Computed values

PBEsol gives SrCa₃Pb₆Ga₂ [R3m, #160] (in the SrCa₃Mg₆Ga₂ lattice) (remark: without LO-TO splitting) a maximum zone-center phonon frequency (no LO-TO splitting) of 179 cm-1.